First-principles data

With r²SCAN, we obtain for Ca2MnGaS5 in Cmc21 (at 600 K) a median velocity of phonons carrying heat along the best-conducting direction of 1.9 km s⁻¹ and a τ_median of heat carriers along the axis of largest κ of 1.7 ps. With r2SCAN+SOC, we obtain for electrons in SrHgO2 in R-3m a Seebeck coefficient at 900 K and a carrier concentration of 1e+18 cm⁻³ of -685 uV/K, a Seebeck coefficient at 900 K and a carrier concentration of 1e+19 cm⁻³ of -488 uV/K, a Seebeck coefficient at 900 K and a carrier concentration of 1e+20 cm⁻³ of -303 uV/K and a Seebeck coefficient at 900 K and a carrier concentration of 1e+21 cm⁻³ of -161 uV/K. With r²SCAN, we obtain for SrNb8O14 in Pbam a per-axis rms displacement of Sr atoms from equilibrium at 0 K of 0.049 angstrom, a per-axis rms displacement of Nb atoms from equilibrium at 0 K of 0.031 angstrom and a per-axis rms displacement of O atoms from equilibrium at 0 K of 0.054 angstrom. With r²SCAN, we obtain for Nd2SiO4Se in Pbcm (at 600 K) a cubic-to-harmonic force ratio in percent at classical thermal displacements of 20, a % of heat-carrying phonon scattering from 4ph processes of 11 and a percentage of κ_lat carried by phonon coherences of 24. With r²SCAN, we obtain for BaGa2Ge2O8 in C2/c an electron Fröhlich coupling constant of 2.75, an electron polaron binding energy E_p of 125 meV, a polaron-renormalized electron effective mass of 0.72 m₀ and an effective LO phonon energy ħω_LO of 44 meV. With r²SCAN, we obtain for Cd4BeS5 in I-4 a Kurtz–Perry effective second-harmonic generation coefficient d_KP of 10.8 pm/V, a maximum SHG coefficient d for parallel pump and harmonic polarizations of 14.7 pm/V and a Miller's ratio of 0.122 pm/V. With r2SCAN+rVV10, we obtain for Bi2Sb2S3 in R-3m a vibrational Helmholtz free energy at 50 K of 23 meV atom⁻¹, a vibrational Helmholtz free energy at 100 K of 16 meV atom⁻¹, a vibrational Helmholtz free energy at 200 K of -10 meV atom⁻¹, a vibrational Helmholtz free energy at 298 K of -47 meV atom⁻¹, a vibrational Helmholtz free energy at 600 K of -206 meV atom⁻¹ and a vibrational Helmholtz free energy at 1000 K of -477 meV atom⁻¹. With r²SCAN, we obtain for CaTi2F10 in C2 (remark: has imaginary modes; without LO-TO splitting) a highest Γ-point phonon frequency of 720 cm-1. With r²SCAN, we obtain for Ge(SO4)2 in R3 (remark: signs depend on the cell's orientation) a d11 coefficient of 0.6 pC/N, a d14 coefficient of -8.0 pC/N, a d15 coefficient of 4.4 pC/N, a d22 coefficient of -0.8 pC/N, a d31 coefficient of 0.0 pC/N and a d33 coefficient of 1.2 pC/N. With r²SCAN, we obtain for Ba4BiSbO in I4mm a Kurtz–Perry effective second-harmonic generation coefficient d_KP of 21.9 pm/V, a maximum SHG coefficient d for parallel pump and harmonic polarizations of 49.1 pm/V and a Miller's ratio of 0.055 pm/V. With r²SCAN, we obtain for SnSe in P21/m (remark: The slope is steeper than 3 meV/K, far beyond any that we have tested, so it's doubtful; By 300 K the gap moves by over half of itself, which is too much for a theory of second order) a Frohlich parameter (hole) of 0.36 and a Fröhlich α for electrons of 0.53. With HSE06+SOC, we obtain for electrons in Sr5Ta4O15 in P-3m1 a Seebeck coefficient at 600 K and a carrier concentration of 1e+18 cm⁻³ of -633 uV/K, a Seebeck coefficient at 600 K and a carrier concentration of 1e+19 cm⁻³ of -436 uV/K, a Seebeck coefficient at 600 K and a carrier concentration of 1e+20 cm⁻³ of -250 uV/K and a Seebeck coefficient at 600 K and a carrier concentration of 1e+21 cm⁻³ of -116 uV/K.